We ran harmonic transition-state theory on RPBE//rev-vdW-DF2 on the reaction Cu(Me-amd)* + O* → Cu(CH3NC(CH3)NCH2)* + OH* on Cu(111) (Me-amd: N,N'-dimethylacetamidinate) and found that its log10 of the forward rate constant in s⁻¹ at 200 °C, per site at unit coverages is 6.3, its log10 of the forward rate constant in s⁻¹ at 300 °C, per site at unit coverages is 7.5, its log10 of the forward rate constant in s⁻¹ at 400 °C, per site at unit coverages is 8.3 and its log10 of the reverse rate constant in s⁻¹ at 300 °C, per site at unit coverages is 5.5.
When CHNH_ad → CNH_ad + H_ad on Al-terminated γ-TiAl (110) is calculated with harmonic transition-state theory on r²SCAN+rVV10//rev-vdW-DF2 (remark: the same calculation in rev-vdW-DF2 missed its lab check on barriers; the slab's lower magnetic state isn't used), the 200 °C forward rate constant, log10(k/s⁻¹) is 11.3, the 300 °C forward rate constant, log10(k/s⁻¹) is 11.7, the 400 °C forward rate constant, log10(k/s⁻¹) is 11.9 and the log10 of the reverse rate constant in s⁻¹ at 300 °C, per site at unit coverages is 7.3.
We ran harmonic transition-state theory on optB88-vdW//rev-vdW-DF2 on the CH3CH2OH* + Cl* → CH3CH2O* + HCl* step on the (110) surface of W (remark: the same calculation in rev-vdW-DF2 missed its lab check on barriers; a lower path, on which other bonds change too, may exist) and found that its log10 of the forward rate constant in s⁻¹ at 200 °C, per site at unit coverages is 1.4, its log10 of the forward rate constant in s⁻¹ at 300 °C, per site at unit coverages is 3.7, its log10 of the forward rate constant in s⁻¹ at 400 °C, per site at unit coverages is 5.2 and its log10 of the reverse rate constant in s⁻¹ at 300 °C, per site at unit coverages is 9.1.
When the surface reaction CCCCC_ads → CCC_ads + C2_ads over Ir(211) is calculated with harmonic transition-state theory on rev-vdW-DF2 (remark: this method missed its lab check on barriers), the 200 °C forward rate constant, log10(k/s⁻¹) is 1.1, the 300 °C forward rate constant, log10(k/s⁻¹) is 3.1, the 400 °C forward rate constant, log10(k/s⁻¹) is 4.5 and the log10 of the reverse rate constant in s⁻¹ at 300 °C, per site at unit coverages is -2.5.
When the reaction CoCl2* + Si* → CoCl* + SiCl* on Co/Si-terminated CoSi(100) is calculated with harmonic transition-state theory on r²SCAN+rVV10//rev-vdW-DF2 (remark: the same calculation in rev-vdW-DF2 missed its lab check on barriers; the saddle is only one stage's, and another may be higher; the barrier may be too low, as DFT didn't follow the whole path; DFT didn't follow the whole path; the slab's lower magnetic state isn't used), the log10 of the forward rate constant in s⁻¹ at 200 °C, per site at unit coverages is 6.9, the log10 of the forward rate constant in s⁻¹ at 300 °C, per site at unit coverages is 8.1 and the log10 of the forward rate constant in s⁻¹ at 400 °C, per site at unit coverages is 9.0.
When the reaction between adsorbed IrF2 and one hydrogen adatom yielding surface-bound IrF and HF on the Si-terminated (011) face of IrSi (axes chosen so that b < a < c) is calculated with harmonic transition-state theory on rev-vdW-DF2 (remark: this method missed its lab check on barriers; an earlier saddle may be higher), the log10 of the forward rate constant in s⁻¹ at 200 °C, per site at unit coverages is 11.8, the log10 of the forward rate constant in s⁻¹ at 300 °C, per site at unit coverages is 11.9, the log10 of the forward rate constant in s⁻¹ at 400 °C, per site at unit coverages is 12.0 and the log10 of the reverse rate constant in s⁻¹ at 300 °C, per site at unit coverages is 7.9.
We ran harmonic transition-state theory on RPBE//rev-vdW-DF2 on the reaction Al(N(CH3)2)2I* → Al(N(CH3)2)I* + N(CH3)2* on Al-terminated θ-CuAl2(001) and found that its 200 °C forward rate constant, log10(k/s⁻¹) is 6.6, its 300 °C forward rate constant, log10(k/s⁻¹) is 7.8, its 400 °C forward rate constant, log10(k/s⁻¹) is 8.7, its log10 of the reverse rate constant in s⁻¹ at 300 °C, per site at unit coverages is 6.7 and its log10 γ at 300 °C, γ = reaction probability per gas-surface collision is -1.5.
When Mo(C2H5)Br3(ads) → Mo(C2H4)Br3(ads) + H(ads) on the Mo(110) surface is calculated with harmonic transition-state theory on rev-vdW-DF2 (remark: this method missed its lab check on barriers), the 200 °C forward rate constant, log10(k/s⁻¹) is 7.9, the 300 °C forward rate constant, log10(k/s⁻¹) is 8.8, the 400 °C forward rate constant, log10(k/s⁻¹) is 9.4 and the log10 of the reverse rate constant in s⁻¹ at 300 °C, per site at unit coverages is 0.6.